DFT results

r²SCAN run on TlScSiSeS3 (space group P2_1, no. 4) finished: volume = 23.9 Å³/atom
r²SCAN run on ScHBr2 (space group P6_3/mmc, no. 194) finished: density = 4.22 g/cm³, energy above competing phases = 4 meV/atom, cohesive energy = 3.77 eV/atom
r²SCAN run on CsBSe2 (space group R-3c, no. 167), (10-11) facet (remark: about 0.8 eV less on a face of like energy) finished: semilocal ionisation energy = 5.23 eV, semilocal electron affinity = 2.42 eV
r²SCAN run on Ni6Pd5Ge6 (space group Amm2, no. 38) finished: magnetic moment = 0.00 μB/atom